First-principles data

F_i in an m-HfO₂(010) stack between TiN(001) electrodes with 7.5 O/nm² in excess, 2.4 Å inside the electrode from interface 1, 9.4×10¹³ per cm² | LAK (remark: one site in one model; the defect moves or rebonds away from this site; includes a wider rearrangement of the stack; not checked against measurements) | formation energy at the electrode's Fermi level (against F2 molecules) -1.12 eV